Calculated properties

formula; space group; functional; remark; result
hexagonal Ti (0001) grown on tetragonal BiOCl (001), lattice match 2; -; r2SCAN+rVV10; this method failed a lab check: work of separation; ideal work of separation 1.84 J m-2
Pm-3m SrTl(110) on I4/mmm Sr2ZnN2(001); -; r2SCAN+rVV10; -; "minimum interfacial distance 2.63 Å; interfacial dipole energy 2.11 eV"
GaSb/AlGaSb (Al content 6.25%) interface on In0.375Ga0.625Sb(001); -; HSE06 + spin-orbit coupling; -; "conduction band lineup (Al0.0625Ga0.9375Sb measured from GaSb) 0.0236 eV; valence band lineup (GaSb measured from Al0.0625Ga0.9375Sb) 0.0312 eV; calculated energy gap of GaSb 0.239 eV; calculated energy gap of Al0.0625Ga0.9375Sb 0.294 eV"
bilayer of TaMn2Te3; -; r2SCAN+rVV10; this method failed a lab check: work of separation; W_sep 0.335 J m-2
In0.3125Al0.6875As0.5625P0.4375/AlAs interface on GaAs(001); -; HSE06 + spin-orbit coupling; -; "conduction band lineup (AlAs measured from In0.3125Al0.6875As0.5625P0.4375) -0.0444 eV; valence band lineup (In0.3125Al0.6875As0.5625P0.4375 measured from AlAs) 0.0665 eV; calculated energy gap of In0.3125Al0.6875As0.5625P0.4375 1.95 eV; calculated energy gap of AlAs 1.97 eV"
Sc2CuAl3; R-3m; DFT (r2SCAN); -; "energy liberated by reaction with solid Al 0.40 eV per Al atom; weight gain in the first step of aluminum uptake 11.5 %"
Fm-3m TiN(100) on P4/nmm SrTiN2(001); -; r2SCAN+rVV10 with HSE06 band edges; this method failed a lab check: a barrier's change between two metals on one substrate; "ΦBn 0.239 eV; ΦBp 1.68 eV"
Pmc21 AlGaN2(100) [wurtzite (11-20)] on Pbca HfO2(010); -; r2SCAN+rVV10; -; "ideal work of separation 4.85 J m-2; minimum interfacial distance 1.76 Å; interfacial dipole energy -0.802 eV"